Computed values

Formula	Space group	Case	Theory	Result
PbHfS3	Cmcm	wavelength: 589	HSE06 with independent particles	HSE06 absorption coefficient at 589 nm 0 per μm; independent-particle optical dielectric constant from the HSE06 band structure 8.55
Mg2AsI6Br	P-1	wavelength: 589	HSE06 with independent particles	HSE06 absorption coefficient at 589 nm 0 per μm; independent-particle optical dielectric constant from the HSE06 band structure 4.80; Abbe number from the HSE06 band structure 8.6